DFT results

formula; space group; case; method; remark; result; experiment
orthorhombic Fe5Ge; Cmmm; -; r²SCAN+rVV10; -; net moment 2.18 μB/atom; -
KAlGeO4; I-4; -; GGA-PBEsol; -; "hole mass (harmonic mean over directions) 3.767 m_e; shear modulus (Hill average) 21.14 GPa; Young's modulus (Hill average) 55.79 GPa; elastic constant C11 104.7 GPa; elastic constant C12 24.49 GPa"; -
orthorhombic GaNb; Cmcm; under biaxial strain of -1.5% in the (010) plane; HSE06; -; lowest optical phonon at the zone centre (negative if imaginary) 85.43 cm⁻¹; -
W3Mo3SnGe; R3; on the lattice of Nb3Mo3SnGe; optB88-vdW; -; density of states within about 0.2 eV of the Fermi level 0.528 states/eV per atom; -
trigonal MgPb3Se6Sn2; P3m1; -; GGA-PBEsol; -; energy of formation -0.61 eV/atom; -
CsVP2; Fd-3m; -; r²SCAN+D3(BJ)-ATM+SOC; -; volume 32.1 Å³/atom; -
trigonal ReS3SeV; P3m1; -; LDA; -; density of states within about 0.2 eV of the Fermi level 0.663 states/eV per atom; -
tetragonal I4MgRb2; I4/mmm; -; GGA-PBEsol; -; theoretical smallest direct gap 2.931 eV; -
trigonal Hf2S3Se3Sn; P3m1; -; rVV10; -; volume 24.5 Å³/atom; -
cubic MgSY3; Pm-3m; -; HSE06; -; lowest optical phonon at the zone centre (negative if imaginary) 101.6 cm⁻¹; -
CsAuSe3; C2/c; +1.2% shear strain between [001] and [010]; HSE06; -; theoretical smallest direct gap 1.818 eV; -
rhombohedral AlAs4B3; R3m; -; GGA-PBEsol; -; volume 15.7 Å³/atom; -
Al3PAs2; Cmc21; -; r²SCAN; doubtful; mean electron mass 0.31 m_e; -
monoclinic Mg2O7Sb2; C2/m; -; PBEsol+D3(BJ); -; "mean electronic relative permittivity 3.442; long-wavelength refractive index (mean over directions) 1.855"; -
tetragonal HfLiNi; I4mm; -; PET-OMat-S (machine-learned potential); -; "shear modulus (Hill average) 34.94 GPa; Young's modulus (Hill average) 91.38 GPa; elastic constant C11 128.3 GPa; elastic constant C12 76.96 GPa; elastic constant C13 53.03 GPa; elastic constant C33 102.8 GPa"; -
orthorhombic Al3GaInP5; Imm2; -; TM; -; theoretical smallest direct gap 1.562 eV; -
orthorhombic S2SeZn3; Imm2; -; HSE06; -; theoretical band gap 2.84 eV; -
CoNiGa2; P4/mmm; -; HSE06; -; lowest optical phonon at the zone centre (negative if imaginary) 123.9 cm⁻¹; -
orthorhombic K2LiNaSSe; Pmm2; -; vdW-DF-C09; -; lowest optical phonon at the zone centre (negative if imaginary) 84.30 cm⁻¹; -
triclinic O2Si; P1; -; HISS; -; theoretical band gap 8.59 eV; O2Si (hexagonal, P3121): band gap 8.9 eV (direct)
monoclinic Cd3SSe2TeZn; Cm; -; optB88-vdW; doubtful: it includes the strain energy of another functional's geometry; energy of mixing from Zn4SSe2Te and Cd4SSe2Te in the Cm structure 10.13 meV/atom; -
PbB2SnO6; R-3; -; r²SCAN; -; energy of formation -2.15 eV/atom; -
ZnVAlO4; Imma; -; HSE06; -; energy of formation -2.61 eV/atom; -
trigonal CoCu2InPd; P3m1; -; r²SCAN; "not the ground state; without LO-TO splitting"; top optical phonon 258 cm-1; -